{"compound": "Ba3GaN3", "space_group": "P6_3/m", "method": "DFT (r2SCAN)", "shear modulus [GPa]": 22.2, "Young's modulus [GPa]": 57.2, "Poisson ratio": 0.29, "density [g/cm³]": 5.43, "hydrostatic bulk modulus [GPa]": 43.0, "universal anisotropy index": 0.18}
{"compound": "ordered In0.75Al0.25Sb", "space_group": "I-42m", "method": "r2SCAN+rVV10", "shear modulus [GPa]": 24.6, "Young's modulus [GPa]": 63.3, "Poisson ratio": 0.28, "density [g/cm³]": 5.38, "hydrostatic bulk modulus [GPa]": 48.9, "universal anisotropy index": 0.57}
{"compound": "CuIn5Rh6", "space_group": "Cmmm", "method": "DFT (r2SCAN)", "shear modulus [GPa]": 74.8, "Young's modulus [GPa]": 197, "Poisson ratio": 0.31, "density [g/cm³]": 11, "hydrostatic bulk modulus [GPa]": 175, "universal anisotropy index": 0.42}
{"compound": "Cu2Ga5Mg4", "space_group": "P2/m", "method": "DFT (r2SCAN)", "shear modulus [GPa]": 30.9, "Young's modulus [GPa]": 80.2, "Poisson ratio": 0.30, "density [g/cm³]": 5.10, "hydrostatic bulk modulus [GPa]": 63.5, "universal anisotropy index": 0.71}